DFT results

c-silicon, Ir interstitial, spin state with total moment 0 μB for defect charge +1 and 1 μB for defect charge 0 by r2SCAN + one-dimensional multiphonon theory with HSE06 coupling (remark: the spin is unsure; such values missed their lab check badly, and real capture can be far faster) => direct multiphonon capture cross-section at 300 K (hole capture at charge 0) 4.9e-14 cm²
4H-silicon carbide, N interstitial, μ_tot(q = 0) = 1 μB, μ_tot(q = -1) = 0 μB, q = -1 in a metastable atomic configuration by r2SCAN + one-dimensional multiphonon theory with HSE06 coupling (remark: from an extrapolated curve; other routes probably dominate; such values missed their lab check badly, and real capture can be far faster) => direct multiphonon capture cross-section at 300 K (hole capture at charge -1) 4.4e-18 cm²
beta-Si3N4 [P63/m], Mg on Si's site next to a vacancy of N, on the N site with 3 Si neighbours at a mean 1.74 Å, net spin 1 μB at charge -2 and 0 μB at charge -3 by HISS + one-dimensional multiphonon theory with HSE06 coupling (remark: the pair isn't bound at some charges; other routes probably dominate; the repulsion is overstated; such values missed their lab check badly, and real capture can be far faster) => direct multiphonon capture cross-section at 300 K (electron capture at charge -2) 1.8e-22 cm²
β-Ga2O3 [C2/m], vacancy of Ga, on the Ga site with 4 O neighbours at a mean 1.84 Å, net spin 1 μB at charge -2 and 0 μB at charge -3, in a metastable form at charge -2 by HSE06 + one-dimensional multiphonon theory (remark: one charge is never the lowest (negative U); the carrier changes its orbital on the way; other routes probably dominate; such values missed their lab check badly, and real capture can be far faster) => direct multiphonon capture cross-section at 300 K (electron capture at charge -2) 1.3e-24 cm², direct multiphonon capture cross-section at 450 K (electron capture at charge -2) 7e-24 cm², direct multiphonon capture coefficient at 300 K (electron capture at charge -2) 3e-17 cm³/s
monoclinic hafnium oxide [P21/c], Ti interstitial, spin state with total moment 1 μB for defect charge +1 and 0 μB for defect charge 0 by HISS + one-dimensional multiphonon theory with HSE06 coupling (remark: the spin is unsure; near or past the s-wave limit, so it only shows fast capture; such values missed their lab check badly, and real capture can be far faster) => direct multiphonon capture cross-section at 300 K (electron capture at charge +1) 7.9e-13 cm²
wurtzite gallium nitride, Ga-site K, spin state with total moment 1 μB for defect charge -1 and 0 μB for defect charge -2 by HISS + one-dimensional multiphonon theory with HSE06 coupling (remark: such values missed their lab check badly, and real capture can be far faster) => direct multiphonon capture cross-section at 300 K (electron capture at charge -1) 1.1e-22 cm²
IGZO [P2/m], Ga-site Tc, ordered cations, spin moment of 2 μB in the +2 charge state and 3 μB in the +1 charge state by DD-r2SCAN + one-dimensional multiphonon theory with HSE06 coupling (remark: such values missed their lab check badly, and real capture can be far faster) => direct multiphonon capture cross-section at 300 K (hole capture at charge +1) 9.8e-22 cm²
low quartz (silica), complex of the F interstitial and the H interstitial, μ_tot(q = +1) = 1 μB, μ_tot(q = 0) = 0 μB, q = 0 in a metastable atomic configuration by HISS + one-dimensional multiphonon theory with HSE06 coupling (remark: from an extrapolated curve; such values missed their lab check badly, and real capture can be far faster) => direct multiphonon capture cross-section at 300 K (hole capture at charge 0) 4.5e-16 cm²
hexagonal lanthanum oxide, La-site Zn, spin state with total moment 1 μB for defect charge 0 and 0 μB for defect charge -1 by HSE06 + one-dimensional multiphonon theory (remark: the same atoms are lower as another defect; the host also self-traps holes; from an extrapolated curve; near or past the s-wave limit, so it only shows fast capture; such values missed their lab check badly, and real capture can be far faster) => direct multiphonon capture cross-section at 300 K (hole capture at charge -1) 3.9e-14 cm², direct multiphonon capture cross-section at 150 K (hole capture at charge -1) 8.2e-14 cm², direct multiphonon capture cross-section at 450 K (hole capture at charge -1) 2.5e-14 cm², direct multiphonon capture coefficient at 300 K (hole capture at charge -1) 3e-07 cm³/s, activation energy of the capture cross-section near 300 K (hole capture at charge -1) -0.03 eV
corundum (alumina), Al-site Sb, μ_tot(q = -3) = 1 μB, μ_tot(q = -4) = 0 μB, q = -3 in a metastable atomic configuration by DD-r2SCAN + one-dimensional multiphonon theory with HSE06 coupling (remark: one charge is never the lowest (negative U); an unsure charge correction; the carrier changes its orbital on the way; the repulsion is overstated; depends on where the coupling is taken; such values missed their lab check badly, and real capture can be far faster) => direct multiphonon capture cross-section at 300 K (electron capture at charge -3) 3e-23 cm²
rutile (titanium dioxide), Ti-site Ag, spin state with total moment 0 μB for defect charge +1 and 1 μB for defect charge 0 by HSE06 + one-dimensional multiphonon theory (remark: the same atoms are lower as another defect; depends on the cell's size; the host also self-traps holes; other routes probably dominate; such values missed their lab check badly, and real capture can be far faster) => direct multiphonon capture cross-section at 300 K (hole capture at charge 0) 6.6e-18 cm², direct multiphonon capture cross-section at 150 K (hole capture at charge 0) 1e-17 cm², direct multiphonon capture cross-section at 450 K (hole capture at charge 0) 4.8e-18 cm², direct multiphonon capture coefficient at 300 K (hole capture at charge 0) 4.8e-11 cm³/s, activation energy of the capture cross-section near 300 K (hole capture at charge 0) -0.02 eV
baddeleyite (zirconia), Zr-site W, spin state with total moment 1 μB for defect charge +1 and 2 μB for defect charge 0 by r2SCAN + one-dimensional multiphonon theory with HSE06 coupling (remark: the host also self-traps holes; from an extrapolated curve; other routes probably dominate; such values missed their lab check badly, and real capture can be far faster) => direct multiphonon capture cross-section at 300 K (hole capture at charge 0) 1.4e-24 cm²